DFT results

r2SCAN+rVV10 predicts that an interstitial chlorine atom in galena (lead sulfide) (remark: the guest may have taken a host atom's site) has a Bader charge of the Cl atom in charge state +1 of -0.72 e.